crystal; space group; theory; result
Sn4PTe2Se; P2/m; r2SCAN+rVV10; "average QTAIM atomic volume of Sn 23.5 Å³; average QTAIM atomic volume of P 26.2 Å³; average QTAIM atomic volume of Te 35.2 Å³; average QTAIM atomic volume of Se 28.6 Å³"
La8P4Se3; C2/m; r2SCAN+rVV10; "La 5d electron count per atom (filled states) 2.0; La 4f electron count per atom (filled states) 0.2; EF-referenced center of mass of the occupied La 4f partial DOS -2.29 eV; P 3p electron count per atom (filled states) 3.8; EF-referenced center of mass of the occupied P 3p partial DOS -2.55 eV; Se 4p electron count per atom (filled states) 4.4"
tetragonal ZnPt14Nb; No. 123; r2SCAN; N(EF) 1.04 per eV per atom
MnVBr4; P2/m; HSE06; calculated band gap 3.92 eV
rhombohedral CeRbS2; No. 166; r2SCAN+rVV10; "S quadrupolar coupling constant CQ (absolute value) 0.495 MHz; highest nuclear quadrupole resonance frequency of sulfur 0.247 MHz"
C10H18N2O8Zn; P21/c; r2SCAN+rVV10 shifted to the HSE06 gap; "direct optical absorption onset E_onset at 1 μm⁻¹ 4.74 eV; calculated onset–gap separation (E_onset − E_gap) 0.14 eV; direct optical absorption onset E_onset at 10 μm⁻¹ 5.05 eV; direct optical absorption coefficient α at λ = 589 nm 0.00 per μm; ideal solar conversion efficiency of a 0.5 micron thick PV cell without phonon-assisted absorption 0.0 %"
orthorhombic AgPtSr3; No. 65; r2SCAN; "shortest Sr–Pt bond length 2.96 Å; shortest Sr–Ag bond length 3.28 Å"
tetragonal PtPd4MnAs; No. 123; r2SCAN; "ρλ along the worst axis 18.9 ×10⁻¹⁶ Ω m²; degree of transport spin polarisation 40 %"
monoclinic RhSi3P3; No. 4; r2SCAN shifted to the HSE06 gap; "long-wavelength limit of the optical refractive index n∞ 3.72; high-frequency dielectric constant 13.9; index of refraction at 589 nm 4.66; double refraction at long wavelengths 0.081; birefringence at a wavelength of 589 nm 0.284; direct optical absorption onset E_onset at 1 μm⁻¹ 2.09 eV"
CsCuCo2Cl8; R-3; HSE06; calculated smallest valence-to-conduction band separation at the same k-point 1.10 eV
orthorhombic Ga2Pt3As; No. 63; r2SCAN; "ħω_p (intraband, unscreened) 5.21 eV; minimum Drude plasma frequency over polarization directions 5.08 eV; ħω of the lowest plasmon 14.71 eV; localized surface plasmon resonance quality factor −ε1/ε2 at 633 nm 0.49; solar absorptivity of the opaque material 35 %; visible transmittance T_vis at a film thickness of 10 nm 32 %"
PrAu2Si2; I4/mmm; r2SCAN; N(EF) 0.24 per eV per atom
tetragonal SnAg3Sc4; No. 123; r2SCAN; density of states at the Fermi energy including spin-orbit interaction 0.75 per eV per atom
SrFe3Si2; P63/mmc; r2SCAN; ΔHf -0.30 eV atom⁻¹
cubic RhBaCsF6; No. 216; r2SCAN shifted to the HSE06 gap; "direct optical absorption onset E_onset at 10 μm⁻¹ 7.85 eV; direct optical absorption coefficient α at λ = 589 nm 0.00 per μm; ideal solar conversion efficiency of a 0.5 micron thick PV cell without phonon-assisted absorption 0.0 %"
monoclinic SnCaS2; No. 11; r2SCAN+rVV10 shifted to the HSE06 gap; "long-wavelength limit of the optical refractive index n∞ 3.09; high-frequency dielectric constant 9.52; index of refraction at 589 nm 3.63; double refraction at long wavelengths 0.475; birefringence at a wavelength of 589 nm 0.929; direct optical absorption onset E_onset at 1 μm⁻¹ 0.92 eV"